* rhombohedral AcCr$_4$Se$_8$ (R-3m): r2SCAN+rVV10 sizes of spin moments (with spin-orbit coupling, Cr) 2.88 μB, sizes of spin moments (with spin-orbit coupling, Se) 0.14 μB, net spin moment (with spin-orbit coupling) 11.16 μB per formula unit
* rhombohedral Na$_4$PaHf$_3$S$_8$ (R-3m): r²SCAN sizes of spin moments (with spin-orbit coupling, Pa) 0.70 μB
* cubic CaCeReH$_6$ (F-43m): r²SCAN sizes of spin moments (with spin-orbit coupling, Ce) 0.95 μB, net spin moment (with spin-orbit coupling) 0.99 μB per formula unit
* monoclinic MnMo$_6$Te$_6$ (C2/m): r2SCAN+rVV10 sizes of spin moments (with spin-orbit coupling, Mn) 4.33 μB, net spin moment (with spin-orbit coupling) 4.80 μB per formula unit